First-principles data

Compound, System, Theory, Remark, Enthalpy at 298 K relative to the separated reactants [kJ/mol]
ligand-transfer intermediate in the gas-phase reaction HfI4 + TiCl4 → HfClI3 + TiCl3I, "singlet, with both the old and the new bonds", PW6B95-D3(BJ)//ωB97X-D3(BJ), not checked against measurements, -14.6
the product complex of the gas-phase ligand exchange RhCl3 + SiH2Cl2 → RhHCl2 + SiHCl3, singlet, ωB97M-V//ωB97X-D3(BJ), not checked against measurements; a ground state's spin is unsure, -200.1
reactant complex of the gas-phase abstraction Pt(MeCp)(CH3)3 + CF3 → Pt(MeCp)(CH2)(CH3)2 + CHF3, doublet, PW6B95-D3(BJ)//ωB97X-D3(BJ), not checked against measurements, -7.1
product complex of the gas-phase silylation Pt(acac)2 + SiHCl3 → Pt(SiCl3)(acac) + Hacac, "singlet; Hacac: acetylacetone (enol), acac: acetylacetonate", r²SCAN-D4//ωB97X-D3(BJ), not checked against measurements, -83.2
the reactant complex of the gas-phase ligand exchange Ti(N(CH3)2)3Cp + Al(CH3)3 → Ti(N(CH3)2)2(CH3)Cp + Al(N(CH3)2)(CH3)2, singlet, PBE0-D3(BJ)//ωB97X-D3(BJ), not checked against measurements, -85.2
product complex of the gas-phase ligand exchange Ti(N(CH3)2)3Cp + AlCl3 → Ti(N(CH3)2)3Cl + AlCpCl2, singlet, r²SCAN-D4//ωB97X-D3(BJ), not checked against measurements, -59.5
product complex for the gas-phase ligand-exchange reaction CrO2Cl2 + AlI3 → CrO2ClI + AlClI2, singlet, PW6B95-D3(BJ)//ωB97X-D3(BJ), not checked against measurements, -113.4
the product complex of the gas-phase silylation Ti(CH3)Cl3 + SiH2Cl2 → Ti(SiHCl2)(CH3)Cl2 + HCl, singlet, ωB97M-V//ωB97X-D3(BJ), not checked against measurements, 145.6
the reactant complex of the gas-phase ligand exchange AlH(C2H5)2 + BH3 → AlH2(C2H5) + BH2CH2CH3, singlet, ωB97M-V//ωB97X-D3(BJ), not checked against measurements, -172.6
intermediate of the gas-phase ligand exchange Rh(EtCp)(CO)2 + Al(CH3)3 → Rh(CH3)(CO)2 + Al(EtCp)(CH3)2, "singlet, with both the old and the new bonds", ωB97M-V//ωB97X-D3(BJ), not checked against measurements, 21.0
pre-reaction adduct of MoO2F2 and (CH3)2NNH2 on the gas-phase protolysis path yielding MoO2(CH3N(CH3)NH)F + HF, singlet, PW6B95-D3(BJ)//ωB97X-D3(BJ), not checked against measurements, -100.4
product complex of the gas-phase silylation Ni(Me-amd)2 + SiH4 → Ni(Me-amd)(SiH3) + HMe-amd, "singlet; HMe-amd: N,N'-dimethylacetamidine, Me-amd: N,N'-dimethylacetamidinate", ωB97M-V//ωB97X-D3(BJ), not checked against measurements, -40.2
reactant complex of the gas-phase protolysis Ni(tmeda)Cl2 + (CH3)2NNH2 → Ni(CH3N(CH3)NH)(tmeda)Cl + HCl, triplet; tmeda: tetramethylethylenediamine, PW6B95-D3(BJ)//ωB97X-D3(BJ), not checked against measurements, -74.0
reactant complex of the gas-phase oxygen transfer NbCp(CO)3 + N2O → NbOCp(CO)3 + N2, singlet, PW6B95-D3(BJ)//ωB97X-D3(BJ), not checked against measurements, -35.5
product complex of the gas-phase reaction MoH2Cp2 + Si(OH)3(Si(OH)3) → MoH(Si(OH)3)Cp2 + SiH(OH)3, "singlet; second reactant: a molecular model of an oxygen vacancy, which is an Si-Si bond; surface modeled: silica", PBE0-D3(BJ)//ωB97X-D3(BJ), not checked against measurements, -109.2
intermediate of the gas-phase protolysis Ir(hfac)(CO)2 + N2H4 → Ir(NH2NH)(CO)2 + Hhfac, "singlet, whose only reacting bonds are the old H-N and the new Ir-N; Hhfac: hexafluoroacetylacetone (enol), hfac: hexafluoroacetylacetonate", r²SCAN-D4//ωB97X-D3(BJ), not checked against measurements, 16.4
the reactant complex of the gas-phase protolysis Al(C2H5)2(NH2) + NH3 → Al(C2H5)(NH2)2 + C2H6, singlet, ωB97M-V//ωB97X-D3(BJ), not checked against measurements, -83.4
product complex for the gas-phase ligand-exchange reaction MoBr4 + AlI3 → MoBr3I + AlBrI2, triplet, ωB97M-V//ωB97X-D3(BJ), not checked against measurements, -80.7
the product complex of the gas-phase ligand exchange SiH3N(CH3)2 + Ga(CH3)3 → SiH2(CH3)(N(CH3)2) + GaH(CH3)2, singlet, PBE0-D3(BJ)//ωB97X-D3(BJ), not checked against measurements, -91.1
reactant complex of the gas-phase abstraction Al(CH3CH(CH3)O)(CH3)2 + Cl → Al(CH3CH(CH3)O)(CH2)(CH3) + HCl, doublet, ωB97M-V//ωB97X-D3(BJ), not checked against measurements, -188.3
reactant complex of the gas-phase abstraction ScCp2Cl + CH3 → ScCp2 + CH3Cl, doublet, PW6B95-D3(BJ)//ωB97X-D3(BJ), not checked against measurements, -23.3
the product complex of the gas-phase ligand exchange WO2Cl2 + GeH4 → WH(O)2Cl + GeH3Cl, singlet, r²SCAN-D4//ωB97X-D3(BJ), not checked against measurements, 50.5
product complex for the gas-phase protonolysis reaction Ru(OH)2F3 + H2O → Ru(OH)3F2 + HF, doublet, ωB97M-V//ωB97X-D3(BJ), not checked against measurements, -75.6
intermediate of the gas-phase protolysis Ru(Me-amd)2(CO)2 + HI → Ru(Me-amd)I(CO)2 + HMe-amd, "singlet, whose only reacting bonds are the old Ru-N and the new H-N; HMe-amd: N,N'-dimethylacetamidine, Me-amd: N,N'-dimethylacetamidinate", ωB97M-V//ωB97X-D3(BJ), not checked against measurements, -68.9